beta-Ga2O3 (C2/m), (100) surface, 17.9 Å film by PBEsol => surface energy σ 0.6 J/m²